PBEsol on r²SCAN geometries gives vacancy-assisted Mn migration in hexagonal CW in #187 (on W's site, paired with a vacancy of W) a magnetic moment of Mn (in the lowest state) of 0.59 μB.